Formula & System & Method & Remark & Binding energy E$_b$ of the carbon 1s level with respect to the vacuum level of the surface without adsorbates (calibrated to one measured line) [eV] \\
\hline
bare bixbyite In2O3(111) & C atom (bonded to 3 H and Si; C-Si 1.88 Å) of intact adsorbed SiMe2(NMe2)2, coverage 0.56 per nm² & HSE06 ΔSCF on r2SCAN+rVV10 geometries & its lab check passed, but had no case like this & 290.20 \\